Calculated properties

compound  symmetry  system  functional  birefringent walk-off at the best phase-matching orientation for a 2090 nm pump [degrees]  birefringence value (Δn) at λ = 2090 nm  minimum phase-matchable second-harmonic wavelength λSH [nm]
BaSi3P2S4  C2, monoclinic  wavelength: 2090  crystal optics for second-harmonic generation (r²SCAN+rVV10's bands, shifted to HSE06's gap)  2.1  0.106  559